{"formula": "trigonal MoTiN2", "sg": "P-3m1, trigonal", "case": "in the HfMoN2 lattice", "xc": "WC", "remark": "doubtful", "DOS within ~0.2 eV of EF [states/eV per atom]": 0.295}
{"formula": "CrMoN2", "sg": "P63/mmc", "case": "+2.4% biaxial strain in the (0001) plane", "xc": "LDA (VWN)", "DOS within ~0.2 eV of EF [states/eV per atom]": 0.655}
{"formula": "CsCl-type MnNi", "xc": "PW91", "DOS within ~0.2 eV of EF [states/eV per atom]": 0.770, "average vF [10⁵ m/s]": 3.223, "spin polarisation in the vicinity of the Fermi level [%]": -62.83, "maximum atom-resolved spin moment [μ_B]": 3.491}
{"formula": "tetragonal Pt2BC2", "sg": "I4/mmm, tetragonal", "xc": "PBEsol", "DOS within ~0.2 eV of EF [states/eV per atom]": 0.360}
{"formula": "tetragonal LaIn3", "sg": "P4/mmm, tetragonal", "case": "in the Li3La lattice", "xc": "r2SCAN", "remark": "doubtful", "DOS within ~0.2 eV of EF [states/eV per atom]": 0.647, "average vF [10⁵ m/s]": 5.509}
{"formula": "tetragonal Sn4C3Ge", "sg": "P-4m2, tetragonal", "xc": "PBEsol", "DOS within ~0.2 eV of EF [states/eV per atom]": 0.178}
{"formula": "hexagonal VN", "sg": "P63/mmc, hexagonal", "case": "relaxed from P63/mmc", "xc": "r2SCAN", "DOS within ~0.2 eV of EF [states/eV per atom]": 0.376}
{"formula": "orthorhombic Sn2Cu3Ag3", "sg": "Pmm2, orthorhombic", "case": "-2% (001) biaxial strain", "xc": "PBEsol", "DOS within ~0.2 eV of EF [states/eV per atom]": 0.270, "⟨σ∥⟩ (tension positive) [GPa]": -2.209}
{"formula": "orthorhombic Si4CGe3", "sg": "Amm2, orthorhombic", "case": "-3% uniaxial strain parallel to [100]", "xc": "vdW-DF-cx", "remark": "doubtful", "DOS within ~0.2 eV of EF [states/eV per atom]": 0.131}
{"formula": "tetragonal Mo2N", "sg": "I41/amd, tetragonal", "case": "+1% uniaxial strain parallel to [001]", "xc": "LDA", "DOS within ~0.2 eV of EF [states/eV per atom]": 0.662, "strain energy per atom [meV per atom]": 1.074, "uniaxial normal stress (compression negative) [GPa]": 3.208}
{"formula": "tetragonal HgTi2N2", "sg": "P4mm, tetragonal", "xc": "rSCAN", "DOS within ~0.2 eV of EF [states/eV per atom]": 0.494}
{"formula": "monoclinic Ni2Co2GeSi3", "sg": "Pm, monoclinic", "case": "+2.4% (001) biaxial strain", "xc": "PBEsol", "DOS within ~0.2 eV of EF [states/eV per atom]": 0.399}